DFT results

T-phase (P42/nmc) HfO2 (101) film with 6 layers of metal ions and vacuum on both sides, indexed on a 3.6 × 3.6 × 5.2 Å cell, with 2 H2O taken up on each face, doped with 1 La for Hf and 1 interstitial H per 45 Å² cell, dopants in the second cation layer at the face with the lower vacuum level before doping; PBEsol on r2SCAN+rVV10 geometries (remark: not checked against measurements; the doped film is only metastable; sensitive to the arrangement of H); vacuum-level step of the doped film minus that of the undoped film (each as the originally higher-level face minus the other): 0.80 eV
TiC (space group Fm-3m), Fe diffusion by exchange with a vacancy, Ti-site substitutional–vacancy pair, vacancy also on the Ti site; DFT (r2SCAN) (remark: not checked against measurements; an upper bound; a lower path may be missing; activation energies built on it missed their lab check); migration barrier in all three dimensions: 6.26 eV; maximum saddle-point energy of the dopant-moving jumps, with the lowest dopant–vacancy pair as zero: 5.76 eV
Si, Cr_i-Zn_Si associate, charge +1, spin 3/2, about C3v symmetry, nucleus: Si with 4 Si at 2.34 to 2.40 Å and 1 Cr at 2.57 Å, 2.57 Å from the atom with the most spin, mean of 3 alike; PBEsol on HSE06 geometries (remark: may be spin-contaminated; the isotropic part lacks core polarization); ²⁹Si Fermi contact term: 5.30 MHz; ²⁹Si anisotropic hyperfine parameter b (with A∥ = a + 2b): 1.37 MHz
β-Si3N4 (0001) slab with 6.0 surface NH2 and 6.0 surface NH per square nanometer, etch step (*N)Si(OH)3 + H2O(g) + NH3(g) → *NH + NH3(g) + Si(OH)4(g) (H2O breaking the last Si-N back bond, with NH3 as the proton's relay; once the site has reacted with 2 H2O), 1.50 nm² slab cell; RPBE//r2SCAN+rVV10 (remark: not checked against measurements); reaction energy at infinite separation of both reactants and products: -0.89 eV
amorphous In-Ga-Zn oxide (In:Ga:Zn = 3:1:1), O atom (bonded to 1 In and 2 Ga; 3.98 Å from the defect) at interstitial H (charge -1; as H on metal; nearest metals In at 1.7 Å, Ga at 2.4 Å, Ga at 2.9 Å, In at 2.9 Å and In at 3.2 Å); HSE06 on r2SCAN geometries (remark: such values missed their lab check; a learned potential made the glass; usually not the lowest form at this charge); C_Q (e²qQ/h) of ¹⁷O: 5.44 MHz
m-ZrO2(-111) carrying 2.3 terminal OH/nm², 2.3 bridging OH/nm² and 2.3 H2O/nm², reaction O-H* + Zr(NMe2)4 → O-Zr(NMe2)3* + HNMe2 (first ligand exchange), in-plane supercell area 1.33 nm²; rev-vdW-DF2//r2SCAN+rVV10 (remark: r2SCAN+rVV10 missed its lab check on barriers; a barrierless path may exist; a lower path may exist; other bonds change too); Ea from the adsorbed state: 0.01 eV; saddle-point energy relative to the separated reactants: -1.16 eV; Ea,rev (from adsorbed products): 0.23 eV
α-cristobalite SiO2(101) with 4.9 single silanols per nm², band of the O-H stretch of weakly hydrogen-bonded OH bonded to Si (one mode per cell) at the reacting site before the step O-HfCl3* + tBuOH → O-HfCl2(OtBu)* + HCl (earlier: HfCl4 binds at O-H and loses Cl as HCl), 1.6 nm² cell; DFT-PBEsol (remark: such values missed their lab check in r2SCAN+rVV10); harm. freq.: 3611 cm^-1
amorphous In-Ga-Zn oxide (In:Ga:Zn = 1:3:2), O atom (bonded to 1 In, 1 Ga and 2 Zn; 2.83 Å from the defect) at an O vacancy (charge +2; the missing O was bonded to 2 In and 1 Ga; nearest metals In at 2.2 Å, Ga at 2.8 Å, In at 3.0 Å, Zn at 3.2 Å and Ga at 3.3 Å); DFT (r2SCAN) (remark: not checked against measurements; a learned potential made the glass; without the cell's charged background, about 0.2 eV higher per unit of positive charge; with the core hole its sign may differ); O 1s binding energy shift in the initial-state approximation, relative to the O mean in the pristine film: 0.91 eV; initial-state ΔBE(O 1s) vs. the same atom without the defect: 0.44 eV
Ge, Cr_i center, charge state +1, 5 unpaired electrons, free-carrier scattering neglected, defect concentration 1 × 10²⁰ cm⁻³; HSE06 (partly with r2SCAN force constants) + T-matrix and Boltzmann transport (remark: the same calculation in r2SCAN missed its lab check on dopants that give free carriers; leaves out scattering by the defect's spin or reorientation); lattice contribution to the thermal conductivity at 200 K: 66.8 W/mK; lattice contribution to the thermal conductivity at 400 K: 35.5 W/mK; lattice contribution to the thermal conductivity at 600 K: 24.5 W/mK
reaction TiCpCl3* → Ti(cyclo[CCHCHCHCH])Cl3* + H* on Si/Ti-terminated C54-TiSi2(131) (axes a < b < c); rev-vdW-DF2 (remark: this method puts whole depositions too far uphill; an adsorbate's ring lies on the surface, and has nearly left its metal; close to its periodic image, so may depend on the cell's size); ΔE_rxn (species adsorbed separately): -0.05 eV
shorted metal-ferroelectric-metal structure of Pca2_1 ZrO2(001) with W(110) as top and bottom electrodes, 8 cation planes thick, bcc W strained to fit the film, abrupt single-domain model, polarization counted from cubic fluorite, with 1/2 H added for each outermost cation at its top interface, polarized away from the top interface; PBEsol on r2SCAN+rVV10 geometries (remark: not checked against measurements; includes any change in the interface's reconstruction); change in total energy upon H addition to the stoichiometric interface, vs. H2 at 0 K, uncorrected: -0.55 eV per H added
a 6-atom Zn cluster on Ti(0001), unreacted with the surface; DFT-PBEsol (remark: the same calculation in r2SCAN+rVV10 missed its lab check; a larger cell may hold a lower, longer shape; the program warned about an electronic state; the slab's magnetism may be an artefact); E(heaped or upright) − E(flat-lying): 0.67 eV